r2SCAN+rVV10 shifted to the HSE06 gap gives Cs2MnP2Se6 (P2_1/c) an index of refraction at 589 nm for light polarized 48° from the c-axis of 2.27, a RI at 589 nm (along b) of 2.39 and a refractive index at 589 nm in a direction 11° from the a axis of 2.54.

r2SCAN+rVV10 shifted to the HSE06 gap gives Br6CaRbTl (P-31c) a refractive index for 589 nm light polarised normal to the c axis of 1.97 and a real part of the refractive index for E ∥ c at 589 nm of 1.93.

r2SCAN+rVV10 shifted to the HSE06 gap gives KAg2PuCl6 (R-3) a refractive index for 589 nm light polarised normal to the c axis of 1.74 and a real part of the refractive index for E ∥ c at 589 nm of 1.77.

r2SCAN shifted to the HSE06 gap gives Gd10S19 (P4_2/n) a refractive index for 589 nm light polarised normal to the c axis of 3.40 and a real part of the refractive index for E ∥ c at 589 nm of 2.92.

r2SCAN shifted to the HSE06 gap gives Cs3F6N3O9Sb2 (C2/c) a refractive index at 589 nm in a direction 28° from the a axis of 1.62, a RI at 589 nm (along b) of 1.63 and an index of refraction at 589 nm for light polarized 27° from the c-axis of 1.70.

r2SCAN+rVV10 shifted to the HSE06 gap predicts that Bi3Te6Y (P2_1/m) has an index of refraction at 589 nm for light polarized 55° from the c-axis of 5.10, a RI at 589 nm (along b) of 5.23 and a refractive index at 589 nm in a direction 35° from the a axis of 6.28.

r2SCAN shifted to the HSE06 gap predicts that AgBSe2 (I-42d) has a refractive index for 589 nm light polarised normal to the c axis of 3.04 and a real part of the refractive index for E ∥ c at 589 nm of 2.91.

r2SCAN shifted to the HSE06 gap predicts that LiO4ScTi (Imma) has a n (E ∥ a, λ = 589 nm) of 2.11, a RI at 589 nm (along b) of 2.02 and a real part of the refractive index for E ∥ c at 589 nm of 2.10.

r2SCAN+rVV10 shifted to the HSE06 gap predicts that C13H16N4O5 (Cc) has a refractive index at 589 nm in a direction 22° from the a axis of 1.60, a RI at 589 nm (along b) of 1.86 and an index of refraction at 589 nm for light polarized 40° from the c-axis of 1.96.

r2SCAN+rVV10 shifted to the HSE06 gap gives Cu2F8Sr (C2/m) an index of refraction at 589 nm for light polarized 4° from the c-axis of 1.42, a refractive index nearly perpendicular to (100) at a wavelength of 589 nm of 1.74 and a RI at 589 nm (along b) of 1.76.

r2SCAN+rVV10 shifted to the HSE06 gap predicts that CdCl5KZn (C2/c) has a refractive index nearly perpendicular to (100) at a wavelength of 589 nm of 1.74, a RI at 589 nm (along b) of 1.75 and an index of refraction at 589 nm for light polarized 8° from the c-axis of 1.77.

r2SCAN+rVV10 shifted to the HSE06 gap gives Br6InSnY (P312) a refractive index for 589 nm light polarised normal to the c axis of 2.23 and a real part of the refractive index for E ∥ c at 589 nm of 2.17.

r2SCAN+rVV10 shifted to the HSE06 gap predicts that Sr3AlP3 (Pnma) has a n (E ∥ a, λ = 589 nm) of 3.11, a RI at 589 nm (along b) of 3.26 and a real part of the refractive index for E ∥ c at 589 nm of 3.12.

r2SCAN shifted to the HSE06 gap gives O6OsRuSr (P312) a refractive index for 589 nm light polarised normal to the c axis of 4.75 and a real part of the refractive index for E ∥ c at 589 nm of 2.22.

r2SCAN shifted to the HSE06 gap predicts that B4NpO12Sc3 (C2) has a refractive index at 589 nm in a direction 45° from the a axis of 1.78, an index of refraction at 589 nm for light polarized 24° from the c-axis of 1.84 and a RI at 589 nm (along b) of 1.85.

r2SCAN shifted to the HSE06 gap predicts that CsF6HgIr (P312) has a refractive index for 589 nm light polarised normal to the c axis of 2.17 and a real part of the refractive index for E ∥ c at 589 nm of 1.55.

r2SCAN shifted to the HSE06 gap+SOC predicts that Ag2Cl6PbSr (R-3) has a refractive index for 589 nm light polarised normal to the c axis of 1.92 and a real part of the refractive index for E ∥ c at 589 nm of 1.96.

r2SCAN shifted to the HSE06 gap+SOC predicts that Bi5O7I (C2/m) has a refractive index at 589 nm in a direction 45° from the a axis of 2.50, an index of refraction at 589 nm for light polarized 27° from the c-axis of 2.53 and a RI at 589 nm (along b) of 2.68.

r2SCAN+rVV10 shifted to the HSE06 gap gives C12H6F6N2O (C2/c) a refractive index at 589 nm in a direction 28° from the a axis of 1.57, a RI at 589 nm (along b) of 1.70 and an index of refraction at 589 nm for light polarized 51° from the c-axis of 1.82.

r2SCAN+U+rVV10 shifted to the HSE06 gap gives CaI6Mn2 (P-31m) a refractive index for 589 nm light polarised normal to the c axis of 2.17 and a real part of the refractive index for E ∥ c at 589 nm of 2.13.

r2SCAN+U+rVV10 shifted to the HSE06 gap gives KHg2MnBr8 (P-1) a refractive index for 589 nm light polarised at an angle of 38° to the b-axis of 1.91, an index of refraction at 589 nm for light polarized 49° from the c-axis of 1.95 and a refractive index at 589 nm in a direction 44° from the a axis of 2.54.

r2SCAN shifted to the HSE06 gap gives SrZrO3 (SZO) (Cmcm) a n (E ∥ a, λ = 589 nm) of 2.02, a RI at 589 nm (along b) of 2.03 and a real part of the refractive index for E ∥ c at 589 nm of 2.02.

r2SCAN+rVV10 shifted to the HSE06 gap predicts that I2SeSn2 (R-3m) has a refractive index for 589 nm light polarised normal to the c axis of 4.62 and a real part of the refractive index for E ∥ c at 589 nm of 4.04.

r2SCAN+rVV10 shifted to the HSE06 gap gives C2H12N2O7P2 (P-1) a refractive index at 589 nm in a direction 34° from the a axis of 1.54, a refractive index for 589 nm light polarised at an angle of 31° to the b-axis of 1.54 and an index of refraction at 589 nm for light polarized 28° from the c-axis of 1.57.